Rh2O3 [Pbcn] was studied in HSE, where its calculated VBM–CBM gap equals 2.54 eV. In the lab, Rh2O3 (Rh2O3-I, corundum, R-3c) shows an optical gap of 1.22 eV (indirect, weak transition near 830 nm, reflectance).

Within r²SCAN, GeInNi$_3$Si [P$\bar{6}$m2, #187] is found to have an E$_{form}$ of -0.33 eV atom⁻¹.

Within Boltzmann equation in r²SCAN, AlB$_2$GaO$_6$ [R$\bar{3}$, #148] (temperature: 300) is found to have a BTE-calculated mean phonon thermal conductivity κ$_{ph}$ at room temperature using the r²SCAN functional of 20.79 W m⁻¹ K⁻¹, a lattice thermal conductivity along the least conductive direction at room temperature (r2SCAN) of 19.6 W m⁻¹ K⁻¹, a highest-to-lowest directional ratio of lattice thermal conductivity κ$_l$ at room temperature obtained by solving the BTE with r2SCAN force constants of 1.09, an average phonon broadening relative to mode frequency at room temperature from the BTE with the r2SCAN functional of 0.82 % and an off-diagonal share of the lattice thermal conductivity at room temperature from r2SCAN Boltzmann transport of 1.65 %.

Within r²SCAN+rVV10, HgO$_2$Pt [C2/m, #12] is found to have a volume per atom of 14.6 A^3/atom.

Lu$_3$N$_4$Zr [Cmmm, #65] was studied in r²SCAN, where its net magnetization equals 0.00 μ_B/atom.

Within DD-r²SCANH with spin-orbit coupling, Cd$_3$S$_2$Se [Fdd2, #43] is found to have a calculated VBM–CBM gap of 2.28 eV.

Within r²SCAN, Cs$_2$Cu$_5$NiSe$_6$ [P$\bar{4}$m2, #115] is found to have a density of 5.85 g/cm³, a signed distance to the hull of all other phases (positive above) of 15 meV atom⁻¹, an energy of cohesion of 3.45 eV atom⁻¹ and a N(E$_F$) of 0.41 per eV per atom.

K2Cu2(SeO3)3 [P21/c] was studied in r²SCAN+U, where its maximum local moment m$_{max}$ equals 0.71 μ_B, its saturation magnetization equals 0.00 T and its E(lowest non-FM order) − E(FM) equals -18 meV per magnetic atom.

Within r²SCAN+U, BaFe$_2$Nb$_2$O$_{12}$Pb$_3$ [Pmn2$_1$, #31] is found to have a volume per atom of 13.2 A^3/atom.

As$_3$In$_3$TeZn [R3m, #160] was studied in G₀W₀@r²SCAN (with r²SCAN's spin-orbit coupling added), where its calculated lowest direct G₀W₀ quasiparticle gap including SOC equals 0.62 eV and its calculated energy of the minimum direct gap above E$_g$ in G₀W₀ with SO coupling equals 0.00 eV.

Within BSE on r²SCAN, SiPOF5 [Cm] is found to have a P K-edge linear dichroism of 1.82 Mb and an energy of the first P K-edge peak below the conduction band minimum (BSE) of 6.5 eV.

the HgMg$_2$Pt (1 0 0) surface [Fm$\bar{3}$m, #225] (another cut) was studied in r²SCAN, where its surface energy γ equals 1.12 J m⁻².

Within r²SCAN, the (001) surface of V2ReH [I-4m2] is found to have a surface energy γ of 2.63 J m⁻².

Within r²SCAN, Nb$_4$PbZr$_2$ [I4/mmm, #139] is found to have a net magnetization of 0.00 μ_B/atom.

IrSeSi [P2$_1$/c, #14] was studied in HSE, where its calculated VBM–CBM gap equals 1.61 eV.

Within r²SCAN+rVV10, BiSb$_2$Sn [R$\bar{3}$m, #166] is found to have a plasma frequency ω$_p$ along a of 8.27 eV, a plasma energy along the b direction of 8.27 eV, a plasma frequency for light polarized along c of 8.67 eV and a maximum plasma frequency over all directions of 8.67 eV.